Simulation summary

GaSr₂Si₃ (space group Pmm2, No. 25)
functional: DFT-r2SCAN
reflectance (450 nm): 37 %
reflectance (550 nm): 28 %
reflectance (633 nm): 27 %
reflectance (650 nm): 31 %

SnAl₃Pt₂Ca₂ (space group Cm, No. 8)
functional: DFT-r2SCAN
plasma frequency: 4.36 eV
rms Fermi velocity: 6.46 ×10⁵ m/s
resistivity times mean free path: 17.7 ×10⁻¹⁶ Ω m²
lowest plasma frequency: 3.86 eV
highest plasma frequency: 5.11 eV
resistivity times mean free path along best axis: 13.7 ×10⁻¹⁶ Ω m²

Al₆PtCa (space group P4/mmm, No. 123)
functional: DFT-r2SCAN
states at Fermi level with spin-orbit coupling: 0.32 per eV per atom
cohesive energy with spin-orbit coupling: 4.12 eV/atom

Sc9MgIn2 (space group P4/mmm)
functional: DFT-r2SCAN
site moments (In): -0.07 μB

ScAgCaTe₃ (space group C2/m, No. 12)
functional: r²SCAN+rVV10
mean Bader charge (Ag): 0.09 e
mean Bader charge (Ca): 1.49 e
mean Bader charge (Sc): 1.70 e
mean Bader charge (Te): -1.09 e

MoV₆ (space group R3̄, No. 148)
functional: DFT-r2SCAN
nearest neighbours (V–V): 2.54 Å
nearest neighbours (V–Mo): 2.62 Å

AuPtMg₄ (space group P4/mmm, No. 123)
functional: DFT-r2SCAN
volume: 20.9 Å³ per atom

V4Ir2CN (space group P-3m1)
functional: DFT-r2SCAN
states at the Fermi level per eV per atom of its element (V 3d): 0.72
states at the Fermi level per eV per atom of its element (Ir 5d): 0.52
states at the Fermi level per eV per atom of its element (C 2p): 0.041
states at the Fermi level per eV per atom of its element (N 2p): 0.044

Rb3Cm(PO4)2 (space group P-3m1)
functional: DFT-r2SCAN
energy above hull: 0.0 meV/atom
cohesive energy: 5.25 eV/atom
density: 4.87 g/cm³
net moment: 0.00 μB per formula unit
formation energy with spin-orbit coupling: -2.711 eV/atom

GaTaZr (space group Fmmm, No. 69)
functional: DFT-r2SCAN
states at the Fermi level per eV per atom of its element (Zr 4d): 0.41
states at the Fermi level per eV per atom of its element (Ta 5d): 0.59
states at the Fermi level per eV per atom of its element (Ga 4s): 0.005
states at the Fermi level per eV per atom of its element (Ga 4p): 0.14

Sr3SbO6 (space group R-3)
functional: DFT-HSE06
calculated band gap: 0.55 eV

KNpH2Br8 (space group P-1)
functional: r²SCAN+rVV10
electron density of states mass: 4.5 m_e
effective density of conduction states at 300 K: 2.4e+20 per cm³
distance to the next conduction band of its spin: 0.01 eV
distance to the conduction bottom of the other spin: 0.01 eV
hole mass: 46 m_e
hole density of states mass: 10 m_e

C₂₆H₁₀F₂N₄Se₂ (space group P1̄, No. 2)
functional: r²SCAN+rVV10
electrons per atom (filled shells, Se 4p): 3.7
band centre from the valence band top (filled shells, Se 4p): -3.09 eV
electrons per atom (filled shells, F 2p): 5.2
band centre from the valence band top (filled shells, F 2p): -6.96 eV

V₂Mn₃O₈ (space group I4̄, No. 82)
functional: r²SCAN+U
electron effective mass: 25.00 electron masses

ordered Sr₀.₂₅Ca₀.₇₅Zn₂ (space group R3m, No. 160)
functional: DFT-r2SCAN
absorption of a small sphere in water (400 to 700 nm): 27 μm²/μm³
absorption of a small sphere in water (700 to 1350 nm): 2.8 μm²/μm³

Sn₄Al₂Ca₃ (space group C2/m, No. 12)
functional: DFT-r2SCAN
electrons per atom (filled shells, Al 3p): 2.2
band centre from the Fermi level (filled shells, Al 3p): -4.14 eV
electrons per atom (filled shells, Sn 5s): 1.5
band centre from the Fermi level (filled shells, Sn 5s): -7.59 eV
electrons per atom (filled shells, Sn 5p): 3.4
band centre from the Fermi level (filled shells, Sn 5p): -2.64 eV